Calculated properties

Crystal & Symmetry & System & Functional & Remark & Result \\
\hline
Al$_{3}$Ni$_{2}$ & P$\bar{3}$m1 & O at a vacancy of Ni near Ni on Al's site, replacing one 1a Al atom & r2SCAN + defect scattering theory & not checked against measurements; it's magnetic in only some functionals & Tr(Δρ$_{0}$)/(3c) (c → 0) 39.6 μΩ cm per at.%; specific residual resistivity along the a axis (dilute limit) 33.9 μΩ cm per at.%; out-of-plane (c-axis) residual resistivity per at.%, dilute limit 51.1 μΩ cm per at.% \\
Al$_{2}$Sc & Fd$\bar{3}$m & V$_\text{Al}$–N$_\text{i}$ center & r2SCAN + defect scattering theory & not checked against measurements & residual resistivity per atomic percent in the dilute limit 38.8 μΩ cm per at.% \\
Al2Ti & Cmmm & interstitial C next to a vacancy of Al, vacancy on the 4j Al site, with the a axis shorter than b & RPBE + defect scattering theory & not checked against measurements & Tr(Δρ$_{0}$)/(3c) (c → 0) 31.9 μΩ cm per at.% \\
HfSi & Pnma & V$_\text{Hf}$–O$_\text{i}$ center & r2SCAN + defect scattering theory & not checked against measurements; only the initial slope, as a whole at.% may add far less; spin-orbit coupling would change it & Tr(Δρ$_{0}$)/(3c) (c → 0) 116 μΩ cm per at.%; specific residual resistivity along the a axis (dilute limit) 120 μΩ cm per at.%; residual resistivity increase per at.% of defects along [010], dilute limit 105 μΩ cm per at.%; out-of-plane (c-axis) residual resistivity per at.%, dilute limit 124 μΩ cm per at.% \\
Al$_{3}$Nb & I4/mmm & V$_\text{Nb}$–H$_\text{i}$ center, D0_22 structure & r2SCAN + defect scattering theory & not checked against measurements; only the initial slope, as a whole at.% may add far less; may not be converged with the cell's size & Tr(Δρ$_{0}$)/(3c) (c → 0) 76.9 μΩ cm per at.%; specific residual resistivity along the a axis (dilute limit) 81.2 μΩ cm per at.%; out-of-plane (c-axis) residual resistivity per at.%, dilute limit 68.3 μΩ cm per at.% \\
Ni5Al3 & Cmmm & interstitial N next to a vacancy of Ni, vacancy on the 4e Ni site, with the a axis shorter than b & PBEsol + defect scattering theory & not checked against measurements & Tr(Δρ$_{0}$)/(3c) (c → 0) 37.5 μΩ cm per at.% \\
Al$_{3}$Pt$_{2}$ & P$\bar{3}$m1 & O at a vacancy of Pt near Pt on Al's site, in place of one Al atom on the 2d site & LAK + defect scattering theory & not checked against measurements & Tr(Δρ$_{0}$)/(3c) (c → 0) 38.7 μΩ cm per at.% \\
CoSi$_{2}$ & Fm$\bar{3}$m & Zr on Si's site near Si on Co's site & LAK + defect scattering theory & not checked against measurements & residual resistivity per atomic percent in the dilute limit 18.3 μΩ cm per at.% \\
Al$_{3}$Ru$_{2}$ & I4/mmm & F at a vacancy of Ru near Ru on Al's site, replacing one 2a Al atom & r2SCAN + defect scattering theory & not checked against measurements & Tr(Δρ$_{0}$)/(3c) (c → 0) 81.8 μΩ cm per at.%; specific residual resistivity along the a axis (dilute limit) 58.7 μΩ cm per at.%; out-of-plane (c-axis) residual resistivity per at.%, dilute limit 128 μΩ cm per at.% \\
Ru & P6$_{3}$/mmc & V$_\text{Ru}$–C$_\text{i}$ center & LAK + defect scattering theory & - & Tr(Δρ$_{0}$)/(3c) (c → 0) 8.54 μΩ cm per at.% \\
ScSi & Cmcm & V$_\text{Sc}$–C$_\text{i}$ center, in a hole beside the vacant site & RPBE + defect scattering theory & not checked against measurements; probably only metastable against splitting into two defects & Tr(Δρ$_{0}$)/(3c) (c → 0) 67.2 μΩ cm per at.% \\
Ru$_{2}$Si & Pnma & off-center O on the Ru site, Ru site, Wyckoff 4c, nearest neighbor Si, d$_{NN}$ = 2.44 Å & r2SCAN + defect scattering theory & not checked against measurements & Tr(Δρ$_{0}$)/(3c) (c → 0) 56.7 μΩ cm per at.%; specific residual resistivity along the a axis (dilute limit) 75.5 μΩ cm per at.%; residual resistivity increase per at.% of defects along [010], dilute limit 34.3 μΩ cm per at.%; out-of-plane (c-axis) residual resistivity per at.%, dilute limit 60.4 μΩ cm per at.% \\
Ti5Si3 & P63/mcm & O at a vacancy of Si near Si on Ti's site, replacing one 4d Ti atom & LAK + defect scattering theory & not checked against measurements; only the initial slope, as a whole at.% may add far less; probably only metastable against splitting into two defects & Tr(Δρ$_{0}$)/(3c) (c → 0) 125 μΩ cm per at.% \\
Ni$_{2}$Si & Pnma & V$_\text{Ni}$–O$_\text{i}$ center, 4c-site Ni vacancy, first neighbor Si at 2.32 Å & r2SCAN + defect scattering theory & not checked against measurements & Tr(Δρ$_{0}$)/(3c) (c → 0) 27.1 μΩ cm per at.%; specific residual resistivity along the a axis (dilute limit) 27.3 μΩ cm per at.%; residual resistivity increase per at.% of defects along [010], dilute limit 25.6 μΩ cm per at.%; out-of-plane (c-axis) residual resistivity per at.%, dilute limit 28.3 μΩ cm per at.% \\
AlCu & C2/m & single additional Al atom, on the Cu sublattice, displacing the host Cu, monoclinic cell with β = 125° & r2SCAN + defect scattering theory & not checked against measurements; less reliable, as a host atom has left its site & Tr(Δρ$_{0}$)/(3c) (c → 0) 6.61 μΩ cm per at.%; specific residual resistivity along the a axis (dilute limit) 8.11 μΩ cm per at.%; residual resistivity increase per at.% of defects along [010], dilute limit 5.08 μΩ cm per at.%; out-of-plane (c-axis) residual resistivity per at.%, dilute limit 6.20 μΩ cm per at.% \\
Al3Y & P63/mmc & interstitial O next to a vacancy of Y & PBEsol + defect scattering theory & not checked against measurements & Tr(Δρ$_{0}$)/(3c) (c → 0) 61.8 μΩ cm per at.% \\
Al$_{3}$Os$_{2}$ & I4/mmm & V$_\text{Al}$–N$_\text{i}$ center, empty 2a site of the Al sublattice & RPBE + defect scattering theory & not checked against measurements; spin-orbit coupling would change it; only metastable, as the same atoms are lower as a pair & Tr(Δρ$_{0}$)/(3c) (c → 0) 77.6 μΩ cm per at.% \\
Al$_{3}$Cu$_{2}$ & P$\bar{3}$m1 & N$_\text{i}$, forcing a single Cu atom off its regular site & RPBE + defect scattering theory & not checked against measurements; less reliable, as a host atom has left its site & Tr(Δρ$_{0}$)/(3c) (c → 0) 26.3 μΩ cm per at.% \\
Al$_{3}$Pd$_{2}$ & P$\bar{3}$m1 & V$_\text{Al}$–N$_\text{i}$ center, empty 1a site of the Al sublattice & LAK + defect scattering theory & not checked against measurements; only metastable, as the same atoms are lower as a pair & Tr(Δρ$_{0}$)/(3c) (c → 0) 42.8 μΩ cm per at.% \\
RuAl & Pm-3m & added Al atom, having taken the site of one Ru, which it pushed off & PBEsol + defect scattering theory & not checked against measurements; may not be converged with the cell's size; less reliable, as a host atom has left its site; may depend on the cell's size & residual resistivity per atomic percent in the dilute limit 21.3 μΩ cm per at.% \\
Al$_{3}$Ti & I4/mmm & single additional Ti atom, on the Al sublattice, displacing the host Al, D0_22 type & LAK + defect scattering theory & not checked against measurements; a host atom left its site as it relaxed & Tr(Δρ$_{0}$)/(3c) (c → 0) 31.8 μΩ cm per at.% \\
AlCu$_{3}$ & Pmmn & V$_\text{Al}$–C$_\text{i}$ center, with lattice parameters ordered a < b & r2SCAN + defect scattering theory & not checked against measurements; only metastable, as the same atoms are lower as a pair; another form has nearly the same energy & Tr(Δρ$_{0}$)/(3c) (c → 0) 12.2 μΩ cm per at.%; specific residual resistivity along the a axis (dilute limit) 9.40 μΩ cm per at.%; residual resistivity increase per at.% of defects along [010], dilute limit 14.2 μΩ cm per at.%; out-of-plane (c-axis) residual resistivity per at.%, dilute limit 12.9 μΩ cm per at.% \\
OsSi & Pm$\bar{3}$m & V$_\text{Si}$–N$_\text{i}$ center & r2SCAN + defect scattering theory & not checked against measurements; spin-orbit coupling would change it & residual resistivity per atomic percent in the dilute limit 17.7 μΩ cm per at.% \\
SiY & Cmcm & V$_\text{Y}$–O$_\text{i}$ center, in a hole beside the vacant site & r2SCAN + defect scattering theory & not checked against measurements; probably only metastable against splitting into two defects & Tr(Δρ$_{0}$)/(3c) (c → 0) 77.9 μΩ cm per at.%; specific residual resistivity along the a axis (dilute limit) 136 μΩ cm per at.%; residual resistivity increase per at.% of defects along [010], dilute limit 77.9 μΩ cm per at.%; out-of-plane (c-axis) residual resistivity per at.%, dilute limit 20.0 μΩ cm per at.% \\